When K6AsBi (space group P-6m2) is calculated with DFT (LDA) (remark: doubtful: it includes the strain energy of another functional's geometry), the E_f is -0.38 eV/atom.
When Ni₃GeSi₂ (space group Pmm2, no. 25) is calculated with DFT (r2SCAN), the E_f is -0.31 eV/atom.
We ran hybrid DFT (HSE06) on Ge₂H₇NS (space group Cc, no. 9) (remark: doubtful: it includes the strain energy of another functional's geometry) and found that its E_f is -0.11 eV/atom.
When Cd₂OSe (space group P4/nmm, no. 129) is calculated with SevenNet-0 (machine-learned potential), the E_f is -0.69 eV/atom.
We ran AM05 on MnFe₁₅ (space group Pm-3m, no. 221) (remark: doubtful: it includes the strain energy of another functional's geometry) and found that its E_f is 0.02 eV/atom.
When Fe₅Ga₂Sn (space group I4/mmm, no. 139) is calculated with DFT (r2SCAN) (remark: doubtful: it includes the strain energy of another functional's geometry), the E_f is 0.10 eV/atom.
We ran DFT-PBEsol on Cu₂ZnGeS₂Se₂ (space group Fmm2, no. 42) and found that its E_f is -0.40 eV/atom.
We ran hybrid DFT (HSE06) on In₃Al₂BP₆ (space group P3m1, no. 156) and found that its E_f is -0.25 eV/atom.
We ran SCAN on ScZrRuIn (space group P4mm, no. 99) and found that its E_f is -0.68 eV/atom.
We ran DFT-PBEsol on Ta₃W₃Ti₂ (space group Immm, no. 71) and found that its E_f is -0.04 eV/atom.
We ran mBEEF on Cs₂SbF₆ (space group Fm-3m, no. 225) and found that its E_f is -2.73 eV/atom.
We ran PET-MAD-S 1.6 (machine-learned potential) on Cd2Hg6S5Te3 (space group P3m1) and found that its E_f is -0.31 eV/atom.
We ran SevenNet-0+D3(BJ) (machine-learned potential) on C₆H₆N₂O₄Se (space group Cc, no. 9) and found that its E_f is -0.17 eV/atom.
We ran DFT (r2SCAN) on Nb₄Mo₂C₃ (space group P3m1, no. 156) and found that its E_f is -0.47 eV/atom.
We ran DFT (r2SCAN) on SrCa₂In₂As₄ (space group P1, no. 1) (chemically ordered, P1) (remark: doubtful: it includes the strain energy of another functional's geometry) and found that its E_f is -0.98 eV/atom.
We ran PET-OMat-S (machine-learned potential) on HfZrMoS₆ (space group P-31m, no. 162) (remark: doubtful: it includes the strain energy of another functional's geometry) and found that its E_f is -1.17 eV/atom.